Calculated properties

When a neutral calcium antisite on the silver site in Ca-Ag-Zn compound CaAgZn₄ [F4̄3m, #216] (24-atom cell) is calculated with r2SCAN, the electronic DOS in a window of about ±0.4 eV centered on the Fermi energy is 0.346 states/eV per atom.

We ran PBEsol on Ru substituting for Fe (site 1 of 4) in Mn3Fe4 [R3m] (25% Ru) (remark: not the ground state; doubtful: the cells may be in different spin or electronic states, so their differences needn't come from the stated change) and found that its electronic DOS in a window of about ±0.4 eV centered on the Fermi energy is 1.421 states/eV per atom.

We ran HSE06 on the Ti-V-Cr compound TiV₅Cr₂ [I4/mmm, #139] and found that its computed band gap is 0.0 eV.

When a neutral vacancy on the gallium sublattice (site 1 of 5) in ordered Ga₀.₈₇₅Al₀.₁₂₅Sb [Pmm2, #25] (32-atom cell, from the pure elements) is calculated with PBEsol, the E_f is 2.0 eV.

When a (101̄0) slab of La-Pd-Ni-Sn compound La₃Pd₂NiSn₃ [P6̄2m, #189] (13.1 Å film) is calculated with HSE12s, the computed band gap is 0.0 eV.

We ran PBEsol on Rb2BaCd2Se2S2 [Cm] and found that its enthalpy of formation is -1.1 eV/atom.

We ran r2SCAN on Pb₃Sn₂STe₄(112̄0) surface [R3m, #160] (4.4 Å film) and found that its ionisation energy is 4.9 eV.

We ran r2SCAN on a (101̄0) slab of calcium copper silicide (CaCu₂Si) [R3̄m, #166] (3.5 Å film) and found that its electronic DOS in a window of about ±0.2 eV centered on the Fermi energy is 0.317 states/eV per atom.